amorphous InGaZnO4 of low density (5.53 g/cm³), In atom (bonded to 4 O; to 5 O without the defect; 2.58 Å from the defect) at an O vacancy (charge 0; the missing O was bonded to 2 In and 1 Ga; nearest metals Ga at 1.2 Å, In at 1.8 Å, In at 2.6 Å, Ga at 3.3 Å and Zn at 3.6 Å) by HSE06 on r²SCAN geometries (remark: such values missed their lab check, which had only other elements; a learned potential made the glass; the sign means little, as η is near 1) → QCC C_Q for In-115 -162 MHz